Calculated properties

Compound & Space group & System & Functional & Remark & Result \\
\hline
β-Si$_{3}$N$_{4}$(0001) with 6.0 NH$_{2}$/nm² and 6.0 NH/nm² & - & band of the rock of NH2 bonded to Si (3 modes per cell) at the reacting site before the step N-H* + HfCp(NMe2)3 → N-Hf(C5H5)(NMe2)2* + HNMe2, 1.5 nm² cell & rev-vdW-DF2 & such values missed their lab check in r2SCAN+rVV10 & intensity-weighted mean harmonic frequency 862 cm⁻¹ \\
4H-CSi & P6$_{3}$mc, no. 186 & native C interstitial neighboring a Si antisite on the C site (C$_{i}$–Si$_{C}$), 4H polytype, charge 0, C1 symmetry, local vibrational mode: the highest of 3, mainly a stretch of C-C & PBEsol at r2SCAN's lattice & - & wave number within the harmonic approximation 1243 cm⁻¹ \\
otherwise H-covered Ge(110) & - & band of the bend of GeH bonded to three Ge (4 modes per cell) at the reacting site before the step Si2H6(g) → Si2H5* + H* (at two bonded surface atoms (bare Ge and bare Ge)), 1.4 nm² cell & r2SCAN+rVV10 & - & intensity-weighted mean harmonic frequency 574 cm⁻¹; harmonic wavenumber ν̃ of the deuterated analogue (D instead of H) 410 cm⁻¹ \\
c-Si & - & O interstitial neighboring a H interstitial (O$_{i}$–H$_{i}$), charge +1, Cs symmetry, local vibrational mode: the 2nd highest of 4, shared by the defect's O and H & HSE06 at r2SCAN's lattice & - & harmonic vibrational frequency (64-site supercell, single k-point) 1132 cm⁻¹ \\
amorphous SiO$_{2}$ with a surface OH density of 4.1 nm⁻² & - & band of the bend of OH bonded to Si (one mode per cell) at the reacting site after the step O-H* + SiPh(OMe)3 → O-SiPh(OMe)2* + MeOH, 1.5 nm² cell & PBEsol & such values missed their lab check in r2SCAN+rVV10; one small patch, and a learned potential made the glass; the product may have lower forms & wave number (harmonic) 1072 cm⁻¹ \\
o-HfO$_{2}$ & Pca2$_{1}$, no. 29 & H interstitial neighboring a Si-on-Hf substitution (H$_{i}$–Si$_{Hf}$), charge -1, C1 symmetry, local vibrational mode: the 2nd highest of 6, a bend or wag of H across its bond to Si & r2SCAN & - & wave number within the harmonic approximation 974 cm⁻¹ \\
AlN(10-10) passivated with one NH$_{2}$ group on every outermost Al and one H atom on every outermost N & - & band of the symmetric N-H stretch of weakly hydrogen-bonded NH2 bonded to Al and Hf (one mode per cell) at the reacting site after the step N-H* + Hf(NMe2)4 → N-Hf(NMe2)3* + HNMe2, 0.9 nm² cell & PBEsol & the product may have lower forms & wave number (harmonic) 3241 cm⁻¹ \\
HfZrO4 & Pc & vacancy of O next to interstitial H, polar orthorhombic phase, Hf and Zr in alternate (001) planes, charge +1, at a 3-fold site of O, C1 symmetry, local vibrational mode: the highest of 3 & PBEsol at r2SCAN's lattice & the H fills the vacancy; the structure may be metastable in r2SCAN & wave number within the harmonic approximation 1251 cm⁻¹ \\
gaseous CoHCl2 & - & name: dichlorohydridocobalt & ωB97X-D3(BJ) & - & harm. freq. (mode 1/6, ascending) 102 cm⁻¹; harm. freq. (mode 2/6, ascending) 124 cm⁻¹; harm. freq. (mode 3/6, ascending) 359 cm⁻¹; harm. freq. (mode 4/6, ascending) 440 cm⁻¹; harm. freq. (mode 5/6, ascending) 523 cm⁻¹; harm. freq. (mode 6/6, ascending) 1991 cm⁻¹ \\
cubic O$_{3}$Sc$_{2}$ & - & H interstitial (H$_{i}$), charge +1, C1 symmetry, local vibrational mode: the 2nd highest of 3, a bend or wag of H across its bond to O & RPBE at r2SCAN's lattice & - & wave number within the harmonic approximation 1095 cm⁻¹ \\
2H-MoS$_{2}$ & P6$_{3}$/mmc, no. 194 & N-on-S substitution (NS), 2H polytype, at the measured lattice, charge 0, C3v symmetry, local vibrational mode: the highest of 3 & HSE06 & - & wave number within the harmonic approximation 613 cm⁻¹ \\
wurtzite OZn & - & Si-on-Zn substitution (SiZn), charge +2, C3v symmetry, local vibrational mode: the 3rd highest of 3, mostly of atoms other than the defect's Si & HSE06 at r2SCAN's lattice & its lab check passed, but had no case like this & wave number within the harmonic approximation 784 cm⁻¹ \\
α-Al$_{2}$O$_{3}$ & - & H interstitial neighboring a C-on-Al substitution (H$_{i}$–C$_{Al}$), charge 0, C3 symmetry, local vibrational mode: the 2nd highest of 4, a bend or wag of H across its bond to C, 2-fold degenerate & PBEsol at r2SCAN's lattice & - & wave number within the harmonic approximation 1343 cm⁻¹ \\
2H-Se$_{2}$W & - & W vacancy defect neighboring an O-on-Se substitution (VW–OSe), 2H polytype, at the measured lattice, charge 0, Cs symmetry, local vibrational mode: the 3rd highest of 4 & RPBE & the ground state's spin is unsure; may lie within the host's longitudinal optical band & wave number within the harmonic approximation 305 cm⁻¹ \\
Si0.5Ge0.5(100)-(2×1), with one H on each dimer atom & - & band of the Si-H stretch of SiH bonded to two Ge and Si (one mode per cell) at the reacting site after the step Si-H* + Hf(NMe2)4 → Si-Hf(NMe2)3* + HNMe2, 1.2 nm² cell & r2SCAN+rVV10 & one random arrangement of the alloy; the product may have lower forms & wave number (harmonic) 2140 cm⁻¹; anharmonic wavenumber estimated from a Morse potential 2059 cm⁻¹; harmonic wavenumber ν̃ of the deuterated analogue (D instead of H) 1539 cm⁻¹ \\
gaseous SnFI⁺ & - & doublet, cation of: fluoroiodotin & ωB97X-D3(BJ) & - & harm. freq. (mode 1/3, ascending) 73 cm⁻¹; harm. freq. (mode 2/3, ascending) 152 cm⁻¹; harm. freq. (mode 3/3, ascending) 637 cm⁻¹ \\
gaseous NbF2Cl & - & name: chlorodifluoroniobium & ωB97X-D3(BJ) & - & harm. freq. (mode 1/6, ascending) 107 cm⁻¹; harm. freq. (mode 2/6, ascending) 115 cm⁻¹; harm. freq. (mode 3/6, ascending) 168 cm⁻¹; harm. freq. (mode 4/6, ascending) 417 cm⁻¹; harm. freq. (mode 5/6, ascending) 676 cm⁻¹; harm. freq. (mode 6/6, ascending) 682 cm⁻¹ \\
Si2N2O & Cmc21 & vacancy of O next to interstitial H, charge +1, Cs symmetry, local vibrational mode: the 2nd highest of 2, a bend or wag of H across its bonds to Si and Si, in a phonon gap & r2SCAN & its lab check passed, but had no case like this; the H fills the vacancy & wave number within the harmonic approximation 854 cm⁻¹ \\
adsorbate-free Ru(0001) & - & band of the antisymmetric Ru-N stretch of NH2 bonded to two Ru (one mode per cell) at the reacting site after the step NH3 → NH2* + H* (NH3 dissociates at a bond to H), 1.0 nm² cell & r2SCAN+rVV10 & such values missed their lab check in r2SCAN+rVV10; the product may have lower forms & wave number (harmonic) 351 cm⁻¹; harmonic wavenumber ν̃ of the deuterated analogue (D instead of H) 325 cm⁻¹ \\
InGaZnO4 & P2/m & vacancy of In next to interstitial H, Ga and Zn ordered in rows, charge -2, Cs symmetry, local vibrational mode: the 3rd highest of 3, a bend or wag of H across its bond to O & RPBE at r2SCAN's lattice & - & wave number within the harmonic approximation 808 cm⁻¹ \\
diamond (C) & - & H interstitial neighboring a H interstitial (H$_{i}$–H$_{i}$), charge 0, C3v symmetry, local vibrational mode: the 3rd highest of 3, a bend or wag of H across its bond to C, 2-fold degenerate & RPBE at r2SCAN's lattice & - & wave number within the harmonic approximation 1843 cm⁻¹ \\
zinc-blende InP & F-43m, no. 216 & Si-on-In substitution neighboring a P antisite on the In site (SiIn–PIn), charge +1, Cs symmetry, local vibrational mode: the 3rd highest of 10 found about its light atoms & RPBE at r2SCAN's lattice & the defect has a further local mode, which wasn't calculated; further local modes may be missing & harmonic vibrational frequency (64-site supercell, single k-point) 400 cm⁻¹ \\
hydroxylated (010) β-Ga$_{2}$O$_{3}$ (OH coverage: 5.8 nm⁻² terminal, 5.8 nm⁻² bridging) & - & band of the O-H stretch of OH bonded to Ga (4 modes per cell), 1.4 nm² cell & r2SCAN+rVV10 & such values missed their lab check in r2SCAN+rVV10; noisy force constants & intensity-weighted mean harmonic frequency 3800 cm⁻¹; anharmonic wavenumber estimated from a Morse potential 3612 cm⁻¹; harmonic wavenumber ν̃ of the deuterated analogue (D instead of H) 2766 cm⁻¹ \\
gaseous ZrFCl⁺ & - & doublet, cation of: chlorofluorozirconium & ωB97X-D3(BJ) & - & harm. freq. (mode 1/3, ascending) 109 cm⁻¹; harm. freq. (mode 2/3, ascending) 470 cm⁻¹; harm. freq. (mode 3/3, ascending) 742 cm⁻¹ \\